Computed values

r2SCAN+rVV10 predicts that HgCdPCl [Pmma, no. 51] has a density of 5.74 g/cm³, an energy above competing phases of 52 meV/atom and a cohesive energy of 2.29 eV/atom.